DFT results

Calculations on tetragonal Zr2Pt2GaBi (I-42d, No. 122) with DFT (PBEsol) yield an average volume per atom of 20.9 Å³/atom.
With PBEsol+D3, we obtain for a film with its surfaces parallel to the (010) planes of Ag2AlF5 (about 14 Å thick (on the ordered crystal's own axes), with H for the outermost F) a CBM depth below vacuum of 4.59 eV.
With hybrid DFT (HSE06), we obtain for SrH2F4 (Fddd) a heat of formation of -2.75 eV per atom.
Calculations on the Re(Mo) defect in tetragonal Ti2MoPd (P4/mmm, No. 123) (1 in 8) with AM05 yield a DOS within ~0.4 eV of E_F of 0.758 states/eV per atom.
Calculations on a (010) slab of orthorhombic Mg2Cd3Se2Te3 (Imm2, No. 44) (6.7 Å film) with hybrid DFT (HSE06) yield a theoretical smallest direct gap of 2.299 eV.
Calculations on a (100) slab of monoclinic Au2Ag3Zn6 (C2/m, No. 12) (6.2 Å film) with DFT (r2SCAN) yield an avg. NN distance r_NN of 2.589 Å, a vertical distance between the film's topmost and bottommost nuclei of 4.509 Å and a minimum atomic pair distance r_min of 2.538 Å.
Calculations on the neutral B(i) defect in orthorhombic AgCu4Al3 (Pmma, No. 51) (32-atom cell, from the pure elements) with DFT (r2SCAN) (remark: doubtful) yield a formation energy E_f of 2.65 eV.
With DFT (r2SCAN), we obtain for tetragonal Ni3Au2Zn3 (P-4m2, No. 115) a heat of formation of -0.13 eV per atom.
Calculations on a (100) slab of tetragonal WCo2Ni (I-4m2, No. 119) (7.1 Å film) with DFT (r2SCAN) yield an avg. NN distance r_NN of 2.481 Å, a vertical distance between the film's topmost and bottommost nuclei of 5.639 Å and a minimum atomic pair distance r_min of 2.453 Å.
With DFT (PBEsol), we obtain for a (100) slab of tetragonal PdCuGa (I4mm, No. 107) (4.6 Å film) a DOS within ~0.2 eV of E_F of 0.437 states/eV per atom.
With HSEsol, we obtain for the Pd(Cu) defect (6-fold site) in hexagonal ScCu5 (P6/mmm, No. 191) (3.33% Pd) a DOS within ~0.4 eV of E_F of 0.392 states/eV per atom.
With DFT (r2SCAN), we obtain for the P(S) defect (next to 4 Cd) in trigonal Cd3Hg2ZnS6 (P3m1, No. 156) (1 in 18) (remark: doubtful: the moment doesn't fit the electron count, so bands are partly filled on this k-mesh) a theoretical largest spacing between adjacent energy levels near the Fermi level of 0.571 eV and a theoretical energy gap between occupied and unoccupied states of 0.000 eV.